{"formula": "Ru(PhEt)(chd) adsorbed on Ru(10-15) precovered with 11.8 H per nm²", "case": "1.69 nm² cell, PhEt: ethylbenzene, chd: 1,3-cyclohexadiene", "xc": "rev-vdW-DF2", "remark": "this method missed its lab check on clean surfaces; an adsorbate's ring lies on the surface, and has nearly left its metal", "adsorbate binding energy (negative = attractive) [eV]": -3.82}
{"formula": "(-111)-oriented monoclinic HfO2 after surface hydroxylation (2.3 × 10¹⁴ terminal and 2.3 × 10¹⁴ bridging OH groups/cm²)", "case": "surface O atom (bonded to Hf, and to Hf of the adsorbate; accepting an H bond from O; level with the adsorbate-free surface's top heavy atom) beside the adsorbed product of the step O-Hf(C5H5)(NMe2)2* + O → O-Hf(C5H5)(NMe2)(NMeCH2)* + OH (earlier: HfCp(NMe2)3 binds at O-H and loses NMe2 as HNMe2), areal coverage of 0.76 per square nanometer", "xc": "r2SCAN on r2SCAN+rVV10 geometries", "remark": "the product may have lower forms", "O Bader charge (ground state) [e]": -1.25, "Bader charge on O in the core-hole state, including the charge of the hole [e]": -0.76}
{"formula": "wurtzite aluminum nitride", "sg": "P6_3mc", "case": "(N_i–N_i) defect complex, Cs geometry, charge q = -2", "xc": "r2SCAN", "d_min(N–N) at the defect [Å]": 1.521, "N–N distance, 2nd shortest at the defect [Å]": 1.541, "net μ_spin [μB]": 0}
{"formula": "amorphous Ga-Zn-O with Ga:Zn = 5:1", "case": "Ga atom (neighbours O at 1.85, 1.91 and 1.92 Å; nearest metal Zn at 2.86 Å; 1.73 Å from the defect) with the most spin in its sphere at an O vacancy with two H 2.3 and 2.4 Å away (charge +1; as H2; the missing O was bonded to 3 Ga; the metals nearest to the vacant site are Ga at 1.7 Å, Ga at 2.6 Å, Ga at 2.8 Å, Ga at 2.9 Å and Ga at 3.4 Å)", "xc": "r2SCAN", "remark": "not checked against measurements; a learned potential made the glass; this method's Ga and In couplings were 30 to 70% too small in two measured radicals; the isotropic part lacks core polarization; this form is never the stable one in HSE06", "⁶⁹Ga isotropic hyperfine coupling constant [MHz]": 4039, "⁶⁹Ga principal HFCC (smallest in magnitude) [MHz]": 3955, "⁶⁹Ga hyperfine coupling Ayy (intermediate-magnitude principal value) [MHz]": 3956, "principal value of A(⁶⁹Ga) with the largest magnitude [MHz]": 4207}
{"formula": "amorphous In-Ga-Zn-O (In:Ga:Zn = 10:1:1)", "case": "O atom (bonded to 3 In and 1 Zn; 3.85 Å from the defect) at an O vacancy (charge 0; the missing O was bonded to 3 In and 1 Zn; nearest metals In at 2.1 Å, In at 2.1 Å, Zn at 2.6 Å, In at 2.9 Å and Zn at 3.7 Å)", "xc": "LAK on r2SCAN geometries", "remark": "such values missed their lab check; a learned potential made the glass", "C_Q(¹⁷O) [MHz]": 3.15}
{"formula": "O vacancy occupied by a single H atom in amorphous In-Ga-Mg-O (In:Ga:Mg = 1:1:1)", "case": "mean across sites", "xc": "HSE06 (relaxed in HSE06)", "remark": "a learned potential made the glass; not checked against measurements; the RPA puts such levels lower in energy; some of its traps are shallow in r2SCAN, and may ionise in a larger cell", "(-/+) defect level below the bottom of the conduction band [eV]": -0.24, "depth of the ε(+1/-1) transition level below the CBM, after any downhill hop at each charge [eV]": -0.38}
{"formula": "amorphous Ga-Zn-O with Ga:Zn = 1:5", "case": "Zn atom (bonded to 4 O; 3.18 Å from the defect) at an O vacancy holding one H (charge -1; as H on metal; the missing O was bonded to 2 Ga and 1 Zn; nearest metals Ga at 1.4 Å, Ga at 1.6 Å, Zn at 1.7 Å, Zn at 3.2 Å and Zn at 3.3 Å)", "xc": "r2SCAN", "remark": "not checked against measurements; a learned potential made the glass; it may ionize in a larger cell; metals trap two of the electrons, and in HSE06 such forms are almost never as stable as charge +1; without the cell's charged background, about 0.2 eV higher per unit of positive charge; with the core hole its sign may differ", "initial-state ΔBE(Zn 1s) vs. the Zn mean in the defect-free film [eV]": -0.28, "initial-state contribution to the Zn 1s binding energy shift, referenced to the same atom with no defect present [eV]": -0.04}
{"formula": "one Pb atom on free-standing monolayer 1H-MoS2 with a 21.8° tilt boundary of pentagons and heptagons, with Mo-Mo bonds", "xc": "HSE06+rVV10 on r2SCAN+rVV10 geometries", "remark": "the same calculation in r2SCAN+rVV10 missed its lab check", "E_bind at the most favourable binding site, free-atom reference, positive when bound [eV]": 3.95, "energy at the penetration transition state, referenced to the free atom [eV]": 0.18, "energy at the most stable site relative to an adatom on the pristine sheet [eV]": -2.84, "energy change from an adatom on the pristine sheet to the transition state for crossing the sheet [eV]": 1.29}
{"formula": "O vacancy near the a-Al2O3/SnO(001) interface", "case": "layer: amorphous Al2O3, distance from interface 2: 0.8 Å, bonded atoms: 2 Al", "xc": "r2SCAN+rVV10", "remark": "one site in one model; one charge is only metastable; the same calculation in HSE06 missed its lab check", "Fermi level position above the SnO VBM where the stable charge state changes between +1 and 0 [eV]": -0.49}
{"formula": "V_O–N complex near the a-SiO2/a-InGaZnO4 interface", "case": "a-SiO2 side of interface 1, d = 0.3 Å", "xc": "HSE06", "remark": "one site in one model; the passivant doesn't stay bonded at the defect; includes a wider rearrangement of the stack; an unsure charge correction; its depth differs with its charge; this method missed its lab check", "Et − Ev (+5/+1), a-InGaZnO4 [eV]": 1.81}
{"formula": "the third transition state in the aqueous cleavage of the Si-O bond of SiF-O at a bridgehead of the cage Si(OSiH2O)3SiH (a cluster model of SiO2) by HF with H3O⁺", "case": "3 further explicit waters, etchant at 1 mol/L, its parts already together, associative path; at this point: Si-O breaks", "xc": "ωB97M-V/SMD//B3LYP-D4", "Wiberg bond order between the central Si and the leaving O": 0.24, "central Si atomic charge (IAO) [e]": 2.00, "leaving-oxygen IAO charge [e]": -0.86}
{"formula": "parallel WSi2N4 bilayer with the top layer sliding from AbBcBbA BcCaCcB to AbBcBbA CaAbAaC stacking", "case": "ε_biaxial = -2%, registry given bottom first, anions in caps", "xc": "LDA", "remark": "not checked against measurements", "second-order 2D elastic constant C11 of a single sheet [N/m]": 650.1, "second-order 2D elastic constant C12 of a single sheet [N/m]": 208.8}
{"formula": "H–Ge(100)(2×1) with one Ge–H bond per dimer atom", "case": "C atom (in C4H10AlO; bonded to 3 H and Al) of the adsorbed product of the step Ge-H* + AlMe2(OiPr) → Ge-AlMe(OiPr)* + CH4, areal coverage of 0.78 per square nanometer", "xc": "r2SCAN+rVV10", "remark": "the product may have lower forms", "length of the C–H bond [Å]": 1.09, "length of the C–Al bond [Å]": 1.94, "height z (z = 0 at the top heavy atom of the adsorbate-free surface) [Å]": 2.8}
{"formula": "Ge at the coincidence-site interface formed by Mo(110) and 3C-SiC(111) with Si termination", "case": "interfacial solute density of one atom per 0.84 nm², 6:5 surface cells in coincidence at 19.5°, SiC side strained by 2.3% and 0.2%", "xc": "PBEsol", "remark": "the same calculation in r2SCAN missed its lab check; an idealized interface, with no sites tried inside the SiC", "Rice-Wang ΔW_sep per solute, solute retained on the cleaved Mo surface (< 0 embrittling) [eV]": -1.49}
{"formula": "HfZrO4", "sg": "Pc", "case": "Al on Zr's site next to W on Hf's site, polar orthorhombic phase, Hf and Zr in alternate (001) planes, charge +2, spin 1/2, about C1 symmetry, nucleus: Al with 6 O at 1.92 to 1.99 Å, part of the defect, 1.93 Å from the atom with the most spin", "xc": "HSE06", "remark": "the isotropic part lacks core polarization", "smallest-magnitude principal component of A(²⁷Al) [MHz]": -25.3, "intermediate-magnitude principal component of A(²⁷Al) [MHz]": -28.0, "largest-magnitude principal value of the ²⁷Al hyperfine tensor [MHz]": -28.5}
{"formula": "AlIr", "sg": "Pm-3m", "case": "Co_Al", "xc": "r2SCAN", "net Bader charge of cobalt [e]": 0.53, "μ(Co) [μB]": 2.04, "relaxation volume [Å³]": -1.2, "shortest Co-Ir interatomic distance [Å]": 2.62, "shortest Co-Al interatomic distance [Å]": 2.96}
{"formula": "palladium silicide (Pd2Si)", "sg": "P-62m", "case": "antimony diffusion via vacancies, substitutional on the Pd site, paired with V_Pd", "xc": "r2SCAN", "remark": "this method missed its lab check; the whole cell distorts, so it may depend on the cell's size; an upper bound", "extrinsic diffusion activation energy (fixed vacancy concentration) [eV]": 0.86}
{"formula": "GaN(0001) at θ(F) = 0.75 ML with respect to top-layer Ga", "case": "reaction Ga(NMe2)2* + F* + Ga(NMe2)3(g) → Ga(NMe2)3* + GaF(NMe2)2(g) at a top Ga atom (originally bonded to 3 N and 3 F), periodic surface cell, 1.40 nm² in area", "xc": "HSE06-D3(BJ)//r2SCAN+rVV10", "remark": "not checked against measurements; a state may be metastable; includes a rearrangement of the surface; the polar slab has an unscreened field", "ΔE of ligand uptake [eV]": 0.88}
{"formula": "calcia (CaO)", "sg": "Fm-3m", "case": "(110) surface plane, topmost surface Ca atom, 15.2 Å slab after relaxation in the (1×1) cell, cleaved across a 1.69 Å interplanar gap, each face terminated by Ca and O", "xc": "r2SCAN", "out-of-plane displacement Δz from the bulk site (positive outward) [Å]": -0.12, "in-plane displacement from the bulk position [Å]": 0.00, "QTAIM atomic charge [e]": 1.51, "shortest Ca-O interatomic distance [Å]": 2.266}
{"formula": "silicon-rich hydrogenated amorphous silicon nitride (SiN:H) with 13% H (modelled as Si52N56H16)", "case": "reaction Si-H + HCl → Si-Cl + H2 of one molecule with one Si-H bond, at one 1.49 Å bond picked as typical, with the attacked Si bonded to 1 H, 1 N and 2 Si, and the leaving H to 1 Si", "xc": "transition-state theory on r2SCAN+rVV10", "remark": "not checked against measurements; the glass is a bond-switching model; may be several orders of magnitude too high; no tunnelling or back reaction", "decadic logarithm of the rate coefficient in s⁻¹ for a molecule in the site neighbouring the bond at 25 °C": -11.8, "common logarithm of the rate per bond in s⁻¹ at sorption equilibrium with 1 bar of gas at 25 °C": -18.1}
{"formula": "protolysis WO2Cl2 + CH3CH(CH3)OH → WO2(CH3CH(CH3)O)Cl + HCl (gas phase)", "xc": "ωB97X-D3(BJ)", "internuclear separation of the reacting W–Cl bond in the first reactant [Å]": 2.25, "Mayer bond index for the W-Cl bond that reacts in the first reactant": 1.09, "q(W) (Hirshfeld, reactant 1) [e]": 0.78, "length of the reacting H–O bond in the second reactant [Å]": 0.96, "H-O Mayer BO (reacting bond, reactant 2)": 0.98}
{"formula": "bare (0001) β-Si3N4", "case": "F atom (bonded to Si of the surface; F-surface Si 1.58 Å; one of 2 alike) of the adsorbed product of the step WF5* → WF4* + F* (earlier: WF6 dissociates at its bond to F), areal coverage of 0.67 per square nanometer", "xc": "HSE06 ΔSCF on r2SCAN+rVV10 geometries", "remark": "its lab check passed, but had no case like this; the surface is metastable, as it has a lower form; the product may have lower forms", "binding energy Eb of the fluorine 1s level with respect to the vacuum level of the surface without adsorbates (calibrated to one measured line) [eV]": 691.50}
{"formula": "BeTe", "sg": "F-43m", "case": "in tension along [100], other stresses relaxed", "xc": "r2SCAN", "remark": "past the first instability in r2SCAN", "elastic strain energy per atom under a tensile strain of 45% [meV per atom]": 951.9, "elastic strain energy per atom under a tensile strain of 47.5% [meV per atom]": 1036.5, "elastic strain energy per atom under a tensile strain of 50% [meV per atom]": 1120.8, "elastic strain energy per atom under a tensile strain of 52.5% [meV per atom]": 1203.4}
{"formula": "monoclinic zirconium oxide", "sg": "P2_1/c", "case": "Ni_Zr, overall spin moment 2 μB when the defect charge is +2, 1 μB when it is +1, metastable arrangement when it is +2", "xc": "DD-r2SCAN", "remark": "the same atoms are lower as another defect; the host also self-traps holes; from an extrapolated curve; such barriers missed their lab check, and real ones can be far lower", "classical hole-capture energy barrier from the crossing of the configuration-coordinate curves, initial charge +1 [eV]": 0.04, "hole capture barrier from Marcus theory (initial charge state +1) [eV]": 0.05}